DFT results

## ε-Ti2N (100) surface, slab thickness = 12.3 Å
PBEsol results
N(E) within ~0.2 eV of E_F: 0.875 states/eV per atom

## SnGeSe2 (Pmc21, #26), 2D form, 3-layer
LDA results
remark: doubtful
electron affinity χ: 4.57 eV

## GaAl2As2Sb (11-20) surface (P3m1, #156), slab thickness = 4.1 Å
HSE06 results
calculated band gap E_g: 2.32 eV

## In2AlGa2As5 (P1, #1)
LDA results
formation energy: -0.32 eV/atom

## Ga4AlAs5 (Cm)
vdW-DF results
directionally averaged hole effective mass (harmonic mean): 0.082 m_0

## NbMoS2Se2 (P-6m2, #187), neutral sulfur on the selenium site, 24-atom supercell
rev-vdW-DF2 results
remark: doubtful
N(E) within ~0.4 eV of E_F: 0.411 states/eV per atom

## L10 NiPd
PBE results
total magnetic moment per atom: 0.55 μ_B/atom

## CsCdBr3 (10-10) surface (P63/mmc, #194), slab thickness = 20.5 Å
PBE results
mean nearest-neighbour distance: 3.020 Å
separation of the film's two opposite outermost atomic planes: 18.19 Å
minimum interatomic distance: 2.785 Å

## TiAlO3 (R3c)
PBEsol results
N(E) within ~0.4 eV of E_F: 0.496 states/eV per atom
spin polarization near the Fermi level: 91.73 %
maximum local spin moment: 0.679 μB

## AgAl (001) surface (I41/amd, #141), slab thickness = 6.3 Å
PBE results
E_vac − E_F: 4.36 eV

## NaLiH4N2 (Fdd2), (010) surface, 6.3 Å film
PBEsol results
IP: 3.88 eV

## TiMoNH (11-20) surface (R3m, #160), slab thickness = 8.9 Å
PBE results
E_vac − E_F: 3.54 eV

## WHfS2Te2 (P-6m2, #187), bismuth dopant on a tellurium site, 1-in-8 replacement
LDA results
remark: doubtful: it includes the strain energy of another functional's geometry
ΔE_sub: 1.33 eV

## LaSiGeTaO8 (I-4m2, #119)
r2SCAN+D3(BJ)-ATM results
volume: 12.1 Å³ per atom

## TiSi (Cmmm), (100) surface, 5.4 Å film
PBEsol results
E_vac − E_F: 3.94 eV

## Sn2S3Se (R-3m, #166)
LDA results
formation energy: -0.46 eV/atom

## ZrOSe (100) surface (P4/nmm, #129), slab thickness = 5.5 Å
HSE06@PBE results
calculated band gap E_g: 1.82 eV

## BiSbCr2O6 (R3)
PBE results
calculated density: 6.865 g cm⁻³
mean nearest-neighbour distance: 2.087 Å
unit-cell parameter a: 5.561 Å
unit cell dimension c: 14.38 Å
average distance d_avg from Bi to the 6 nearest atoms: 2.409 Å
average distance d_avg from Sb to the 6 nearest atoms: 2.304 Å

## Sn2Si3GeN8 (Pm, #6)
r2SCAN results
electron band mass: 0.35 m_0

## TlBiSe2 (R-3m, #166), neutral bismuth on the thallium site, 28-atom cell, chemical potentials of the pure elements
PET-MAD-S 1.6 (machine-learned potential) results
E_f: 1.53 eV

## RuO2 (P42/mnm), (100) surface, 11.2 Å film
r2SCAN results
N(E) within ~0.2 eV of E_F: 0.541 states/eV per atom

## AuAgTe4 (P2/c, #13)
HSE06 results
calculated E_gap (HOMO-LUMO): 0.125 eV

## BiSbTe3 (R3m, #160), 2D form, 2-layer
LDA results
remark: doubtful
electron affinity χ: 4.68 eV

## Ge3C (R3m), neutral Ge vacancy (next to 1 C), 28-atom cell, Ge-rich
MACE-MPA-0 (machine-learned potential) results
E_f: 0.01 eV

## calcite-type ZnCO3, neutral zinc vacancy defect, 40-atom supercell
PBE results
calculated widest DOS gap near the Fermi level E_F: 3.931 eV
calculated E_gap (HOMO-LUMO): 0.000 eV

## CsCl-type LiAg (Pm-3m), (110) surface, 4.4 Å film
LDA results
E_vac − E_F: 3.54 eV

## Ta2WVO8 (P2/m, #10)
r2SCAN results
remark: doubtful: it includes the strain energy of another functional's geometry
formation energy: -2.59 eV/atom

## Na2TaNbO6 (C2, #5)
SevenNet-l3i5 (machine-learned potential) results
formation energy: -2.50 eV/atom

## Ge5SiP6 (Cm, #8)
PBE+D3(BJ) results
volume: 19.6 Å³ per atom

## Ca4PAsI2 (010) surface (C2/m, #12), slab thickness = 10.9 Å
PBE results
IP: 3.73 eV

## ZrSnS4 (Imma, #74)
r2SCAN results
directionally averaged hole effective mass (harmonic mean): 0.731 m_0

## Al4AsP3 (P-43m, #215)
PBE results
formation energy: -0.59 eV/atom